First-principles data

When interstitial H in non-crystalline In-Zn oxide of metal ratio In:Zn = 1:5 (mean over sites) is calculated with r²SCAN (remark: a learned potential made the glass; not checked against measurements), the lowest single-hop barrier, charge +1, proton hopping to another O is 0.63 eV.